First-principles data

Q: What does ωB97M-V/SMD//B3LYP-D4 with no outer waters give for the aqueous conversion of [In(C3H4N2)(H2O)5]³⁺ (octahedral, singlet, ligand bound by 1 ring N, protonated at ring N) to [In(C3H4N2)(H2O)6]³⁺ (pentagonal bipyramidal, singlet, ligand bound by 1 ring N, protonated at ring N) (balanced by liquid water; ligand, in any protonation state: imidazole) (remark: not checked against measurements)?
A: The standard Gibbs energy change (ΔG°, 25 °C) is 17.0 kJ/mol.

Task: estimate the rev-vdW-DF2 result for the reaction MoHCp(CO)3(g) + 3/4 chd(g) → Mo(s) + 3/4 C6H6(g) + CpH(g) + 3/8 CH2CHCCH(g) + 3/2 CO2(g) (chd: 1,3-cyclohexadiene) (remark: this method missed its lab check, putting depositions too far uphill).
Answer: reaction energy (electronic) 0.04 eV, ΔG at 200 °C with each gas at 1 bar -1.10 eV, ΔG at 300 °C with each gas at 1 bar -1.34 eV and ΔG at 400 °C with each gas at 1 bar -1.57 eV

Task: estimate the transition-state theory on rev-vdW-DF2//r2SCAN+rVV10 (no better than guessing on published processes) result for the initial uptake of trimethylaluminium after the inhibitor acetic acid (100 Pa; a full layer wherever it stays) on clean copper (111) versus OH-terminated amorphous SiO$_{2}$ (4.1 OH/nm²) (at 10 Pa precursor) (remark: this method missed its lab check on sticking probabilities; first steps on ideal surfaces, not a film's selectivity; one patch of a glass that a learned potential made; the slab has a lower form; this approach missed its lab check on selectivity; uptake on Cu(111) is rough; uptake on SiO2 may be too low).
Answer: orders of magnitude by which uptake on Cu(111) is faster than on SiO$_{2}$ at 150 °C -1.3

Q: What does r2SCAN+rVV10 give for a C atom (in C10H24N3W; bonded to N and 3 C; one of 2 alike) of the adsorbed product of the step O-H* + W(NtBu)2(NMe2)2 → O-W(NtBu)2(NMe2)* + HNMe2 on (101) surface of α-cristobalite SiO$_{2}$ with a single-silanol density of 4.9 nm⁻² (surface concentration Γ = 0.61 nm⁻²) (remark: the product may have lower forms)?
A: The length of the C–N bond is 1.45 Å, the bonded C–C distance is 1.53 Å and the z coordinate relative to the highest non-hydrogen atom of the slab without adsorbate is 2.6 Å.

Q: What does r2SCAN+rVV10 give for wurtzite GaN with Gd on 41.7% of the cation sites (stress-free, one quasi-random Ga28Gd20N48 cell) (remark: this method missed its lab check)?
A: The high-frequency dielectric constant perpendicular to the c axis is 6.42 and the optical dielectric constant along the c-axis is 6.40.

Q: What does CCSD(T)//ωB97X-D3(BJ) give for the gas-phase dissociative electron attachment e⁻ + ZrCl(NH2)3 → ZrCl(NH2)2⁻ + NH2 (remark: not checked against measurements)?
A: The minimum energy thermochemically required for the reaction at 0 K is 3.63 eV.

Task: estimate the HSE06-D3(BJ)//r2SCAN+rVV10 result for the reaction SiH4(g) → SiH3* + H* (dissociative adsorption) at two neighbouring atoms of a step's edge (bare C and bare C) on H-covered 4H-SiC(0001) with bilayer steps, apart from the reacting sites (surface cell area 2.62 nm²) (remark: not checked against measurements).
Answer: adsorption energy before reaction (negative if bound) -0.31 eV and reaction energy relative to the separated reactants -4.21 eV

Q: What does LAK + Landauer transport give for Co-decorated Σ3 (111)[1$\bar{1}$0] STGB of BCC W (interstitial, 5.75 solute atoms/nm²) (remark: the same calculation in r2SCAN missed its lab check on pure metals' clean boundaries; may not be converged)?
A: The additional specific resistance due to the solute is -0.23 fΩ m², the resistance–area product (RA) is 1.44 fΩ m², the mean electron reflection probability is 51.5 % and the Landauer conductance per unit cross-sectional area is 0.3576 ×10¹⁵ S/m².

Task: estimate the transition-state theory on optB88-vdW//r2SCAN+rVV10 result for the reaction Ru(EtCp)2 → C14H17Ru* + H* (by C-H scission; Ru(EtCp)2 = bis(ethylcyclopentadienyl)ruthenium) at a full inhibitor layer of pivalic acid (bound by tBuCOOH → C5H9O2* + ½ H2; 3.8 per nm²) on bare Ru(0001) surface (supercell area 1.57 nm², p$_{gas}$ = 10 Pa) (remark: not checked against measurements; an unconfirmed saddle; the inhibitors move aside, over an unknown barrier; with estimated vibrations).
Answer: Arrhenius parameter E$_{a}$ for the rate constant from the adsorbed state at 250 °C 1.03 eV, base-10 logarithm of the unimolecular rate constant from the adsorbed state in s⁻¹ at 250 °C 2.9, common logarithm of the rate coefficient for the reverse process (per second) at 250 °C 9.5 and log10 of the reactive uptake coefficient at 250 °C -8.2

Q: What does optB88-vdW//rev-vdW-DF2 give for the elementary step SiH$_{2}$Cl* → SiHCl* + H* on the Si-terminated (210) surface of TiSi (cell with b < c < a) (remark: the same calculation in rev-vdW-DF2 missed its lab check)?
A: The activation energy from the adsorbed reactant is 0.38 eV.

Task: estimate the a collision-limit estimate on CCSD(T)//PBE0-D3(BJ) result for the gas-phase reaction LaCl → La + Cl (remark: not checked against measurements; a ground state's spin is unsure; spin-orbit coupling is treated only roughly).
Answer: log₁₀ of the upper-bound high-pressure-limit rate coefficient in s⁻¹ at 200 °C -39.2, log₁₀ of the upper-bound high-pressure-limit rate coefficient in s⁻¹ at 300 °C -29.8 and log₁₀ of the upper-bound high-pressure-limit rate coefficient in s⁻¹ at 400 °C -23.2

Q: What does B2GP-PLYP-D3(BJ)//ωB97X-D3(BJ) give for gaseous GaH2F (name: fluorodihydridogallium)?
A: The VIE is 11.76 eV.

Task: estimate the HISS result for (O$_{2}$)_i in a-InZnO (In:Zn = 1:2) (at a site beside a void where it rests at charge -1 as a superoxide ion, with O bonded to Zn at 2.08 Å, Zn at 2.15 Å, Zn at 2.49 Å, and O bonded to In at 2.22 Å, In at 2.47 Å) (remark: a learned potential made the glass; not checked against measurements, and a related check on crystals missed; one site in one model; includes a lasting rearrangement of the glass).
Answer: E$_{CBM}$ - E(-/2-) 0.82 eV

Q: What does vdW-DF2 give for AlMe3 adsorbed on bare ZrN(100) (molecular adsorbate, areal density 0.73 nm⁻²)?
A: The shortest Al_ads–N_surf bond distance is 1.97 Å.

Q: What does HISS + transition-state theory with r2SCAN prefactors give for a-In-Ga-O (In:Ga = 1:5) containing an H_i defect (simulation cell of 180 atoms, sample ID 8) (remark: a learned potential made the glass; the activation energy is too high, to judge by measurements)?
A: The activation energy for defect diffusion (charge +1, 100–400 °C) is 1.27 eV and the log10 of the frequency factor D$_{0}$ for diffusion in cm²/s, charge +1, 100–400 °C is -0.4.

Q: What does DD-PBE0 on HSE06 geometries give for O$_{\mathrm{i}}$–In$_{\mathrm{Si}}$ in Si (charge 0, spin 1/2, about Cs symmetry, nucleus: In with 4 Si at 2.51 to 2.65 Å, part of the defect, 2.65 Å from the atom with the most spin)?
A: The atomic spin population (Voronoi partitioning) is 0.128 electrons.

Q: What does DD-r2SCAN give for V$_{\mathrm{O}}$–N$_{\mathrm{O}}$ in monoclinic Ga$_{2}$O$_{3}$ (charge-state-specific ground-state geometry) (remark: not checked against measurements)?
A: The relaxation volume (charge state -1, electron reservoir at the VBM) is 0.9 Å3, the relaxation volume (charge state -1, electron reservoir at the CBM) is -6.3 Å3, the slope of defect formation energy vs. (001) biaxial tensile strain, charge state -1, Fermi level at VBM is 16 meV/% and the strain coefficient of the formation energy for uniaxial stress along [100], tension positive, charge state q = -1, E$_{F}$ = VBM is -72 meV/%.

Task: estimate the scalar-relativistic CCSD(T) result for a neutral C atom interacting with a neutral Mg atom in vacuum (zero of energy at infinitely separated atoms, lowest electronic state obtained) (remark: not checked against measurements).
Answer: interatomic potential energy U(r) at r = 1.3 Å 7.931 eV, interatomic potential energy U(r) at r = 1.4 Å 4.653 eV, interatomic potential energy U(r) at r = 1.5 Å 2.293 eV, interatomic potential energy U(r) at r = 1.6 Å 0.727 eV, interatomic potential energy U(r) at r = 1.8 Å -0.877 eV and interatomic potential energy U(r) at r = 2 Å -1.353 eV

Task: estimate the HSE06 on r2SCAN geometries result for a Ga atom (bonded to 4 O; 2.37 Å from the defect) at interstitial H (charge -1; as a hydroxyl; nearest metals Ga at 2.4 Å, Ga at 2.5 Å, Ga at 2.7 Å, In at 2.8 Å and Ga at 2.9 Å) in amorphous InGaZnO4 (remark: such values missed their lab check; a learned potential made the glass; it may ionize in a larger cell; metals trap two of the electrons, and in HSE06 such forms are almost never as stable as charge +1).
Answer: ⁷¹Ga quadrupole coupling C_Q (eQV_zz/h) 16.9 MHz

Task: estimate the RPBE-D3//r2SCAN+rVV10 result for F* on clean InP(110) (at an adsorbate coverage of 0.68 per square nanometre) (remark: the same calculation in r2SCAN+rVV10 missed its lab check).
Answer: E$_{slab}$+ads − E$_{slab}$ − E$_{ads}$,free -3.22 eV and binding energy relative to ½ F$_{2}$ (negative = more stable than ½ F$_{2}$) -2.24 eV

Task: estimate the optB88-vdW//rev-vdW-DF2 result for F atom transfer from adsorbed CH$_{3}$F to the Si-terminated NbSi$_{2}$(10$\bar{1}$2) surface, leaving CH$_{3}$* (remark: not checked against measurements).
Answer: reaction energy for separately adsorbed reactants and products -2.22 eV

Q: What does B3LYP-D4/C-PCM give for the second intermediate in the aqueous cleavage of the In-O bond of In(OH)2(H2O)-OSn(OH)3 (a cluster model of an oxide of In, Ga, Zn or Sn, such as IGZO or ITO) by oxalic acid (3 further explicit waters, etchant at 1 mol/L, a path on which the metal first binds the new group; at this point: with the bond whole and a new group other than water on the metal)?
A: The d(In–O) for the bond to the leaving group is 2.202 Å.

Task: estimate the HSE06-D3(BJ)//r2SCAN+rVV10 result for the reaction Mo(CO)6 → Mo(CO)5* + CO at a full inhibitor layer of trichloro(propyl)silane (bound by Si(nPr)Cl3 + H* → SiC3H7Cl2* + HCl; 2.7 per nm²) on amorphous Al$_{2}$O$_{3}$ with 7.2×10¹⁴ OH/cm² (1.11 nm² surface unit cell) (remark: not checked against measurements; one patch of a glass that a learned potential made; the slab has a lower form).
Answer: energy change of reaction from isolated reactants to adsorbed products 2.47 eV and ΔE$_{rxn}$ (separated reactants → separated products) 2.65 eV

Task: estimate the r2SCAN+rVV10 result for a surface Cu atom (bonded to 8 Cu, and to O of the adsorbate; 0.1 Å above the adsorbate-free surface's top heavy atom; one of 3 alike) beside reacted MoO2Cl2 (split into ClMoO2 (on Cu) and Cl (on Cu)) on pristine Cu(100) (surface concentration Γ = 0.99 nm⁻²) (remark: other products may be lower).
Answer: shortest Cu–Cu bond length 2.47 Å, longest Cu–Cu bond 2.59 Å and distance from surface Cu to the bonded O atom of the adsorbate 2.06 Å